First-principles data

- PbICl, sheet: HSEsol calculated band gap 3.48 eV